DFT results

| Crystal | Space group | Case | Method | E_vac − EF [eV] |
|---|---|---|---|---|
| WAlO4 | Cmmm | (100) surface, 9.5 Å film | r2SCAN+SOC | 7.3 |